Simulation summary

trigonal Al2 Ga1 (P-3m1, No. 164), +2.4% biaxial strain in the (0001) plane by PBEsol (remark: doubtful: the k-mesh, or the interpolation on it, may be too coarse) → atomic volume 17.0 Å³ per atom
orthorhombic Ag1 Bi1 O4 Zn2 (Pmc21, No. 26), +3% biaxial strain in the (001) plane by PBEsol → atomic volume 14.0 Å³ per atom